DFT results

crystal; symmetry; case; theory; remark; surface energy σ [J m-2]
Hf2TaRu; P4/mmm; (110) surface, 6.8 Å film; PET-MAD-S 1.6 (machine-learned potential); -; 2.35
CdZn4Te5 (100); I-4; 19.4 Å film; r2SCAN+D3(BJ)+SOC; doubtful: it includes the strain energy of another functional's geometry; 0.70
Co2Pt2Cu; Imm2; (010) surface, 3.6 Å film; HISS; doubtful: it includes the strain energy of another functional's geometry; 1.62
sodium zinc arsenate (NaZnAsO4); I-4; (100) surface, 12.8 Å film; SevenNet-l3i5 (machine-learned potential); -; 0.58
Sc3GeTe2 (001); Fddd; 18.0 Å film; DFT-PBEsol; -; 1.41
Fe2Sb3; R-3c; (10-11) surface, 7.8 Å film; HISS; doubtful: it includes the strain energy of another functional's geometry; 0.19
Al5PAsSb3 (11-20); R3m; 6.3 Å film; DFT-PBEsol; -; 0.68
aluminum tetraoxycarbide (Al4CO4); Cmc21; (010) surface, 8.6 Å film; rSCAN; doubtful: it includes the strain energy of another functional's geometry; 2.74
Pt8In (100); I4/mmm; 16.8 Å film; r2SCAN+SOC; doubtful: it includes the strain energy of another functional's geometry; 2.10
SrPtAs (11-20); P-6m2; 8.5 Å film; DFT-HSE06; doubtful: it includes the strain energy of another functional's geometry; 0.96
KBa2BiO5; Immm; (100) surface, 8.6 Å film; vdW-DF2; doubtful: it includes the strain energy of another functional's geometry; 0.60
ScBiO3 (100); Pnma; 11.7 Å film; r2SCAN+D3(BJ); -; 1.18
V3W3Mo (100); P-1; 9.2 Å film; DFT-PBEsol; -; 3.66
Hf3IrAl3Si2 (10-10); P-62m; 11.3 Å film; DFT-PBEsol; -; 1.72
URuB4; Cmmm; (010) surface, 9.3 Å film; PET-MAD-S 1.6 (machine-learned potential); -; 2.88
NbAu4 (110); I4/m; 13.5 Å film; DFT-PBEsol; -; 1.28
SrTaF7 (010); P21/m; 10.8 Å film; r2SCAN+rVV10+SOC; -; 0.44
Zr2NiCu; P21/m; (001) surface, 5.9 Å film; DFT-r2SCAN; -; 2.12
MgHfZrZn (110); P4mm; 8.7 Å film; DFT-HSE06; doubtful: it includes the strain energy of another functional's geometry; 1.51
Zr2Ga (10-10); P63/mmc; 16.7 Å film; DFT (LDA); doubtful: it includes the strain energy of another functional's geometry; 2.20
Hf4ZrC5 (110); I4/mmm; 4.6 Å film; DFT-HSE06; doubtful: it includes the strain energy of another functional's geometry; 1.88
Ba5Sr4Mg (110); P4/mmm; 12.3 Å film; MACE-MPA-0 (machine-learned potential); -; 0.28
AgCuSb (001); P4/nmm; 12.6 Å film; PET-OMat-S (machine-learned potential); -; 0.42
InBi; P4/nmm; (100) surface, 12.2 Å film; SevenNet-l3i5 (machine-learned potential); -; 0.31
CaIrGa3 (100); I4mm; 4.2 Å film; r2SCAN+SOC; doubtful: it includes the strain energy of another functional's geometry; 1.02
TiW3 (110); Fm-3m; 11.1 Å film; DFT-HSE06; doubtful: it includes the strain energy of another functional's geometry; 3.18
α-UB2C (001); -; 8.1 Å film; DFT-HSE06; doubtful: it includes the strain energy of another functional's geometry; 3.28
lithium metazirconate (Li2ZrO3); Cmmm; (010) surface, 4.7 Å film; DFT-r2SCAN; -; 0.70
Sr3In4Al2 (010); C2/m; 9.7 Å film; DFT-PBEsol; -; 0.81
Na2CdSiSe4 (100); I-4; 6.7 Å film; DFT-PBEsol; -; 0.30
Ta3W2Mo (11-20); P3m1; 4.6 Å film; r2SCAN+SOC; doubtful: it includes the strain energy of another functional's geometry; 2.99
SrMgSn (100); Pnma; 16.2 Å film; DFT-HSE06; doubtful: it includes the strain energy of another functional's geometry; 1.00